Computed values

| compound | symmetry | theory | calculated minimum direct band gap [eV] |
|---|---|---|---|
| Ti4Pt4Ge3Si | Pmm2 | r2SCAN+rVV10 | 1.101 |